Calculated properties

individual Pt adatom at the Ir(111) B-step with triangular microfacets
functional: transition-state theory on RPBE with r2SCAN+rVV10's prefactor
remark: the same calculation in r2SCAN+rVV10 missed its lab check on barriers
hop frequency per pathway on the terrace at 25 °C: 4e+07 s⁻¹
hop frequency per pathway on the terrace at 100 °C: 3.4e+08 s⁻¹
hop frequency per pathway on the terrace at 250 °C: 3.9e+09 s⁻¹
hop frequency per pathway on the terrace at 400 °C: 1.5e+10 s⁻¹

one adsorbed Zr atom at a B-type step (triangular, {111}-like step face) on Zr(0001)
functional: transition-state theory on r2SCAN+rVV10 with PBEsol's prefactor
remark: this method missed its lab check on barriers; the slab's magnetism may be an artefact; only a scale, as the barrier is under 3 kT
hop frequency per pathway on the terrace at 25 °C: 1e+12 s⁻¹
hop frequency per pathway on the terrace at 100 °C: 1e+12 s⁻¹
hop frequency per pathway on the terrace at 250 °C: 1.1e+12 s⁻¹
hop frequency per pathway on the terrace at 400 °C: 1.1e+12 s⁻¹

single Ir adatom at a close-packed step of Nb(110)
functional: transition-state theory on RPBE with PBEsol's prefactor
remark: the same calculation in r2SCAN+rVV10 missed its lab check on barriers; the adatom is metastable, as it's lower once it enters or rearranges the surface; the slab's magnetism may be an artefact
hop frequency per pathway on the terrace at 25 °C: 860 s⁻¹
hop frequency per pathway on the terrace at 100 °C: 59000 s⁻¹
hop frequency per pathway on the terrace at 250 °C: 7.3e+06 s⁻¹
hop frequency per pathway on the terrace at 400 °C: 1e+08 s⁻¹

a single Bi adatom at a B step (with a triangular microfacet) of Pt(111)
functional: transition-state theory on RPBE with PBEsol's prefactor
remark: the same calculation in r2SCAN+rVV10 missed its lab check on barriers
hop frequency per pathway on the terrace at 25 °C: 1.6e+08 s⁻¹
hop frequency per pathway on the terrace at 100 °C: 1e+09 s⁻¹
hop frequency per pathway on the terrace at 250 °C: 8.7e+09 s⁻¹
hop frequency per pathway on the terrace at 400 °C: 2.8e+10 s⁻¹

individual Rh adatom at the Hf(0001) B-step with triangular microfacets
functional: transition-state theory on RPBE with PBEsol's prefactor
remark: the same calculation in r2SCAN+rVV10 missed its lab check on barriers
hop frequency per pathway on the terrace at 25 °C: 5e+07 s⁻¹
hop frequency per pathway on the terrace at 100 °C: 4.5e+08 s⁻¹
hop frequency per pathway on the terrace at 250 °C: 5.6e+09 s⁻¹
hop frequency per pathway on the terrace at 400 °C: 2.3e+10 s⁻¹

single Hf atom adsorbed at an A-type, square-microfaceted step of Re(0001)
functional: transition-state theory on RPBE with r2SCAN+rVV10's prefactor
remark: the same calculation in r2SCAN+rVV10 missed its lab check on barriers
hop frequency per pathway on the terrace at 25 °C: 1.1e+10 s⁻¹
hop frequency per pathway on the terrace at 100 °C: 2.9e+10 s⁻¹

single Ni atom adsorbed at an A-type, square-microfaceted step of Ti(0001)
functional: transition-state theory on RPBE with PBEsol's prefactor
remark: the same calculation in r2SCAN+rVV10 missed its lab check on barriers
hop frequency per pathway on the terrace at 25 °C: 3e+09 s⁻¹
hop frequency per pathway on the terrace at 100 °C: 1.2e+10 s⁻¹
hop frequency per pathway on the terrace at 250 °C: 5.7e+10 s⁻¹
hop frequency per pathway on the terrace at 400 °C: 1.4e+11 s⁻¹

individual Ru adatom at the Pd(111) B-step with triangular microfacets
functional: transition-state theory on RPBE with PBEsol's prefactor
remark: the same calculation in r2SCAN+rVV10 missed its lab check on barriers; the adatom is metastable, as it's lower once it enters or rearranges the surface; the slab's magnetism may be an artefact
hop frequency per pathway on the terrace at 25 °C: 5.4e+10 s⁻¹
hop frequency per pathway on the terrace at 100 °C: 1.2e+11 s⁻¹

individual Sb adatom at the Zn(0001) B-step with triangular microfacets
functional: transition-state theory on RPBE with r2SCAN+rVV10's prefactor
remark: the same calculation in r2SCAN+rVV10 missed its lab check on barriers
hop frequency per pathway on the terrace at 25 °C: 8.7e+10 s⁻¹

single Cr adatom at a close-packed step of Rh(100)
functional: transition-state theory on RPBE with PBEsol's prefactor
remark: the same calculation in r2SCAN+rVV10 missed its lab check on barriers; functionals disagree on its spin
hop frequency per pathway on the terrace at 25 °C: 28 s⁻¹
hop frequency per pathway on the terrace at 100 °C: 5100 s⁻¹
hop frequency per pathway on the terrace at 250 °C: 1.9e+06 s⁻¹
hop frequency per pathway on the terrace at 400 °C: 5.1e+07 s⁻¹

single Mn adatom at a close-packed step of V(110)
functional: transition-state theory on PBEsol
remark: the same calculation in r2SCAN+rVV10 missed its lab check on barriers; functionals disagree on its spin
hop frequency per pathway on the terrace at 25 °C: 3.2e+09 s⁻¹
hop frequency per pathway on the terrace at 100 °C: 1.2e+10 s⁻¹
hop frequency per pathway on the terrace at 250 °C: 5.4e+10 s⁻¹

single Al adatom at a B-type step on Al(111) with 50% Mg in the edge row, at every other site
functional: transition-state theory on r2SCAN+rVV10
remark: this method missed its lab check on barriers; the added element's arrangement is assumed; only a scale, as the barrier is under 3 kT
hop frequency per pathway on the terrace at 100 °C: 1.9e+11 s⁻¹
hop frequency per pathway on the terrace at 250 °C: 3.8e+11 s⁻¹
hop frequency per pathway on the terrace at 400 °C: 5.7e+11 s⁻¹

single Mg atom adsorbed at an A-type, square-microfaceted step of Os(0001)
functional: transition-state theory on r2SCAN+rVV10
remark: this method missed its lab check on barriers
hop frequency per pathway on the terrace at 25 °C: 1.2e+11 s⁻¹

single Cr atom adsorbed at an A-type, square-microfaceted step of Ru(0001)
functional: transition-state theory on r2SCAN+rVV10 with PBEsol's prefactor
remark: this method missed its lab check on barriers; functionals disagree on its spin; the slab's magnetism may be an artefact; only a scale, as the barrier is under 3 kT
hop frequency per pathway on the terrace at 400 °C: 5.4e+11 s⁻¹

a single Pt adatom at an A step (with a square microfacet) of Co(0001)
functional: transition-state theory on r2SCAN+rVV10 with RPBE's prefactor
remark: this method missed its lab check on barriers
hop frequency per pathway on the terrace at 25 °C: 8.2e+09 s⁻¹
hop frequency per pathway on the terrace at 100 °C: 2.4e+10 s⁻¹
hop frequency per pathway on the terrace at 250 °C: 8e+10 s⁻¹

individual Nb adatom at the Au(111) B-step with triangular microfacets
functional: transition-state theory on RPBE with r2SCAN+rVV10's prefactor
remark: the same calculation in r2SCAN+rVV10 missed its lab check on barriers
hop frequency per pathway on the terrace at 25 °C: 7.4e+09 s⁻¹
hop frequency per pathway on the terrace at 100 °C: 2.4e+10 s⁻¹
hop frequency per pathway on the terrace at 250 °C: 8.9e+10 s⁻¹